DFT results

According to DFT-r2SCAN, Ge6SSe3Te2 (space group C2/m) (at 4.5 GPa) has a cell length a of 17.21 Å, a unit cell dimension b of 3.951 Å, a unit cell dimension c of 7.889 Å, a volumetric mass density of 6.113 g/cm^3, a ⟨dNN⟩ of 2.736 Å and a longest Te bond length in the first coordination shell of 2.898 Å.
According to vdW-DF-cx, CdZnSnO₄ (space group Pmma) (remark: without LO-TO splitting) has a maximum zone-center phonon frequency (no LO-TO splitting) of 663 1/cm.